Ag3NbTe2Se2 in Cmm2, No. 35
functional: r²SCAN+rVV10
electron DOS effective mass: 1.4 mₑ
NC (300 K): 4.2e+19 per cm³
ΔE to next CB: 0.33 eV
effective hole mass: 0.55 mₑ
density of states effective mass of holes: 0.56 mₑ
effective density of states for holes at T = 300 K: 1e+19 per cm³